crystal  symmetry  case  method  remark  result
the gas-phase dissociative ionization e⁻ + InCl(OEt) → In(OEt) + Cl⁺ + 2 e⁻  -  -  B2GP-PLYP-D3(BJ)//ωB97X-D3(BJ)  not checked against measurements  0 K thermochemical threshold energy 14.83 eV
Al(C2H5)Cp adsorbed on Al/Rh-terminated RhAl(110)  -  -  rev-vdW-DF2  this method missed its lab check  formation energy E_f with respect to solid aluminum and gaseous CH₄ and H₂ 4.63 eV
cubic Rh  Fm3̄m, cubic  He trapped at a vacancy, He in 12-fold Rh coordination  r2SCAN  rough, from a coarse k-mesh  relaxation volume ΔV_rel -1.8 Å^3
vapor-phase SiH₂ insertion into a bond of TiF₄ producing Ti(SiH₂F)F₃  -  -  PW6B95-D3(BJ)//ωB97X-D3(BJ)  the same calculation in ωB97M-V missed its lab check on transition metals' reaction enthalpies  enthalpy change from reactants to products at 298 K -156.3 kJ mol⁻¹
4H-SiC  -  Sc at the Si position, lattice site of multiplicity 2 and Wyckoff letter a, bonded to 4 C, bond lengths averaging 1.88 Å  DD-RSH-CAM  a lower state may be missing; this method missed its lab check on levels  E_ZPL (electron capture, initial charge 0) 2.73 eV; reorganization energy for electron capture by the q = 0 defect 0.45 eV; mean energy of the phonons coupled to electron capture by a center of charge 0 79 meV; Huang–Rhys factor (lower bound) for electron capture in the 0 charge state 5.7; classical NMP barrier (e⁻ capture, initial charge state 0) 2.85 eV; PL peak position for radiative electron capture by the 0 charge state 2.28 eV
fluorinated β-Ga₂O₃(010), θ(F) = 11.6 nm⁻²  -  periodic surface cell, 1.37 nm² in area  r2SCAN+rVV10  the surface is metastable, as it has a lower form  E_VBM − E_vac of the slab -8.92 eV; E_LUMO − E_vac of the slab -5.59 eV
a-InGaZnO₄ (cooling rate 3 K/ps)  -  In atom (neighbours O at 2.09, 2.12, 2.15, 2.17 and 2.21 Å; nearest metal Ga at 3.00 Å; 2.11 Å from the defect) at an O vacancy (charge +1; the missing O was bonded to 1 In, 1 Ga and 2 Zn; nearest metals Ga at 1.6 Å, In at 2.1 Å, Zn at 2.5 Å, Zn at 2.5 Å and Zn at 3.7 Å)  r2SCAN  a learned potential made the glass; this form is never the stable one in HSE06  site-projected s spin magnetisation (PAW sphere) 0.010 electrons; np↑ − np↓ within the atomic PAW sphere 0.011 electrons; d-projected spin population within the atomic PAW sphere 0.009 electrons
gas-phase ion-pair formation e⁻ + AlMe2(OPh) → AlMe(OPh)⁺ (rearranged) + CH3⁻ + e⁻  -  -  r2SCAN-D4//ωB97X-D3(BJ)  not checked against measurements  0 K thermochemical threshold energy 9.76 eV
anatase TiO₂  I4₁/amd, tetragonal  H interstitial neighboring a vacancy on the Ti sublattice, charge -3, C1 symmetry, local vibrational mode: the highest of 2, mainly a stretch of O-H  r2SCAN  rough, as the stretch pulls hard on its neighbours  H→D isotope shift of the defect's harmonic vibrational frequency -883.0 cm-1; harmonic isotopic frequency ratio ω_H/ωD (D substituted for the H atom of the defect) 1.371; ¹⁶O → ¹⁸O isotope shift of the harmonic frequency for an O atom 0.99 Å from the defect H atom -11.1 cm-1
Ru(0001)-(2×2) with 0.25 ML of O in hcp sites  -  surface Ru atom (bonded to H and 9 Ru, and to B of the adsorbate; 1.2 Å below the adsorbate-free surface's top heavy atom) beside intact adsorbed BH3, adsorbed at an areal density of 0.99/nm²  r2SCAN ΔSCF on r2SCAN+rVV10 geometries  its lab check passed, but had no case like this; at best metastable, as a reacted form is lower  Fermi-referenced Ru 3d5/2 XPS binding energy calibrated to a single measured peak 279.71 eV; Ru 3d5/2 chemical shift referenced to the substrate's own Ru 3d5/2 line -0.29 eV; Ru 3d5/2 initial-state shift vs. the substrate line -0.30 eV; final-state contribution to the Ru 3d5/2 core-level shift relative to the substrate peak 0.01 eV
dehydrogenation of Hacac* to acac* and H* over Cu(111)  -  Hacac: acetylacetone (enol), acac: acetylacetonate  r2SCAN+rVV10//rev-vdW-DF2  not checked against measurements  ΔrE for separately adsorbed species -0.28 eV
reaction C6H6* → CHCHCHCHCHCH* on Co(0001)  -  -  optB88-vdW//rev-vdW-DF2  not checked against measurements  ΔrE for separately adsorbed species 0.63 eV
the reaction CH3C(CH2)N* → CH3CCH2* + N* on N-terminated ε-TaN(10-11)  -  -  rev-vdW-DF2  this method missed its lab check  activation energy from the adsorbed reactant 1.61 eV
pair of neutral C and Pd atoms in vacuum  -  lowest state identified, atoms colliding head-on, vs. initial relative kinetic energy  scalar-relativistic CCSD(T)  not checked against measurements  classical turning point at 1000 eV 0.4085 angstrom; classical turning point at 3000 eV 0.2636 angstrom
AlN(0001) with every outermost Al atom capped, 75% by NH₂ and 25% by NH₃  -  reaction N-H* + MoO2(acac)2 → N-MoO(OH)(acac)2* (MoO2(acac)2 = bis(acetylacetonato)dioxomolybdenum), 1.00 nm² of surface per supercell  ωB97M-V//r2SCAN+rVV10  not checked against measurements; other bonds change too; the polar slab has an unscreened field  energy change from isolated reactants to adsorbed products, surface annealed -0.72 eV
gas-phase dissociative ionization e⁻ + ZnMe(CH2tBu) → Zn(CH2tBu)⁺ + CH3 + 2 e⁻  -  -  PBE0-D3(BJ)//ωB97X-D3(BJ)  not checked against measurements  0 K thermochemical threshold energy 9.71 eV
amorphous In-Ga-O with In:Ga = 2:1  -  H atom (of a hydroxyl; nearest O at 1.006 and 1.70 Å; its O has Ga at 1.97 Å (which has 4 O), In at 2.32 Å (4 O), In at 2.41 Å (6 O)) at interstitial H (charge -1; as a hydroxyl; nearest metals Ga at 2.4 Å, In at 2.4 Å, Ga at 2.4 Å, In at 2.7 Å and Ga at 2.7 Å)  r2SCAN  such values missed their lab check, which had only other elements; a learned potential made the glass; the structure isn't a minimum in HSE06; metals trap two of the electrons, and in HSE06 such forms are almost never as stable as charge +1  ²H C_Q 0.180 MHz; asymmetry ηQ of the quadrupole coupling tensor 0.07
isolated Ru atom on substrate-free 1H-MoSe₂ single layer with two side-by-side through-thickness Se divacancies  -  -  HSE06+rVV10 on r2SCAN+rVV10 geometries  the same calculation in r2SCAN+rVV10 missed its lab check  Eb at the lowest-energy site, relative to the free atom (positive = bound) 5.23 eV; saddle-point energy for passing through, measured from the free-atom limit -4.28 eV; lowest-energy-site energy with respect to an adatom on the pristine monolayer -3.05 eV; energy difference between the penetration transition state and an adatom on the pristine sheet, positive if the transition state is higher -2.10 eV
amorphous SiO2 with 4.1 OH per nm²  -  reaction O-[C4H12NSi]* + WF6 → O-WF5* + [C4H12NSi]F at a full inhibitor layer of bis(dimethylamino)dimethylsilane (bound by SiMe2(NMe2)2 + H* → SiC4H12N* + C2H7N; 2.1 per nm²), less one molecule per cell,, 1.45 nm² cell  r2SCAN+rVV10  not checked against measurements; one patch of a glass that a learned potential made; the reference layer relaxed to a lower form; the slab has a lower form  TS energy relative to separated reactants 1.52 eV; activation energy Ea referenced to the adsorbed state 1.97 eV; ΔE_rxn (separated reactants → adsorbed products) 0.12 eV; ΔE, separated reactants → separated products 0.08 eV
Al-substituted polar orthorhombic ZrO₂ with Al on 18.8% of cation sites and 4.69% of the O sites vacant to compensate it  -  mechanically free, single Zr₂₆Al₆O₆₁ SQS, monodomain, long axis as 1, polarization as 3, sign of P taken from the fluorite reference  PBEsol  not checked against measurements; the polar phase is strongly distorted  stiffness coefficient C11 265 GPa; stiffness coefficient C22 327 GPa; stiffness coefficient C33 336 GPa; stiffness coefficient C23 122 GPa; stiffness coefficient C13 86 GPa; stiffness coefficient C12 121 GPa
the gas-phase dissociative electron attachment e⁻ + GeMe3(acac) → GeMe3⁻ + acac  -  acac: acetylacetonato  ωB97M-V//ωB97X-D3(BJ)  not checked against measurements  0 K thermochemical threshold energy 2.14 eV
180° domain wall on the (112̄0) plane in wurtzite GaN  -  {11-20} inversion domain boundary, biaxially strained by -4% in the plane normal to [0001]  HSE06 on r2SCAN+rVV10 geometries  not checked against measurements  domain wall energy 454.7 mJ/m²; domain-wall sideways-motion barrier per unit area (entire wall advancing one step) 440.5 mJ/m²
reaction AsI₂(g) + e⁻ → AsI⁺(g) + I(g) + 2e⁻  -  -  ωB97M-V//ωB97X-D3(BJ)  not checked against measurements  0 K thermochemical threshold energy 10.30 eV
w-AlN:B with B at 2.08% of cation sites  -  relaxed lattice parameters and positions (zero stress), one Al₄₇BN₄₈ SQS, no configurational averaging  PBEsol  -  c-axis longitudinal acoustic velocity with piezoelectric stiffening 10.88 km s⁻¹
bare TiN(100)  -  reaction HfCp2Cl2 → Hf(C5H5)2Cl* + Cl* (HfCp2Cl2 = dichlorobis(cyclopentadienyl)hafnium), 1.16 nm² cell  rev-vdW-DF2//r2SCAN+rVV10  not checked against measurements  ΔE_rxn (separated reactants → adsorbed products) -0.68 eV
gaseous SiCl3(OtBu)  -  name: (tert-butoxy)trichlorosilane  binary-encounter-Bethe (BEB) theory on Hartree-Fock orbitals with an ωB97M-V threshold  not checked against measurements  total ionisation cross section σ_ion for 100 eV electrons 21.8 Å²; total ionisation cross section σ_ion for 200 eV electrons 17.4 Å²; total ionisation cross section σ_ion for 500 eV electrons 10.2 Å²; total ionisation cross section σ_ion for 1000 eV electrons 6.18 Å²
shorted PbTiO₃-based FeCAP (P4mm phase, (001) orientation) with Pt(001) electrodes  -  17 cation planes thick, ending in PbO, fcc Pt strained to fit the film, single domain, with Ba in place of all the outermost cations at its top interface, polarized away from the top interface  r2SCAN+rVV10  not checked against measurements; an interface reacted  change in electron barrier height at the top interface relative to the stoichiometric interface 0.25 eV
appearance of I⁺ from gaseous SiCl₃I under electron impact (co-products: SiCl₃ + 2 e⁻)  -  -  B2GP-PLYP-D3(BJ)//ωB97X-D3(BJ)  not checked against measurements  0 K thermochemical threshold energy 13.34 eV
hydrogenated amorphous silicon nitride (SiN:H) with 20% H (modelled as Si44N62H26)  -  reaction Si-N + HF → Si-F + H-N of one molecule with one Si-N bond, lowest found in a search over such bonds  r2SCAN+rVV10  this method missed its lab check on reaction energies; the glass is a bond-switching model  reaction energy ΔE referenced to the isolated molecule and the bare glass, negative if favorable -1.98 eV
Pt5/MoS₂ monolayer, freestanding, with 1 in 16 top S atoms vacant  -  lowest-energy structure found, unreacted with the surface  PBEsol  the same calculation in r2SCAN+rVV10 missed its lab check  E_f/atom, referenced to the bulk metal 1.42 eV
the reaction AlHF* → AlH* + F* on W(110)  -  -  optB88-vdW//rev-vdW-DF2  this method puts whole depositions too far uphill  ΔrE for separately adsorbed species 1.00 eV
bare Mo(110)  -  band of the up-and-down vibration of H bonded to three Mo (mixed with the in-plane vibration of H bonded to three Mo; one mode per cell) at the reacting site before the step Br* + H* → HBr (earlier: HBr dissociates at a bond to H), 1.1 nm² cell  PBEsol  not checked against measurements  integrated IR absorption intensity per cell, polarised along the surface normal 0.3 km/mol